Calculated properties

We ran r2SCAN meta-GGA on Gd4Ag9In3 (I4/mmm) and found that its V/N is 21.3 Å^3/atom.
We ran r²SCAN+U on F4NiSr (Cmc21) and found that its V/N is 13.4 Å^3/atom.